r2SCAN+rVV10 predicts that a B atom (in C4H10BO2; bonded to 2 O, and to O of the surface) of the adsorbed product of the step O-H* + B(OEt)3 → O-B(OEt)2* + EtOH on α-cristobalite SiO2(101) with 4.9 single silanols per nm² (coverage 0.61 per nm²) (remark: the product may have lower forms) has a shortest B–O bond length of 1.35 Å, a d_max(B–O) of 1.37 Å, a B–O bond length to the surface of 1.37 Å and a height relative to the topmost heavy atom of the surface before adsorption of 0.9 Å.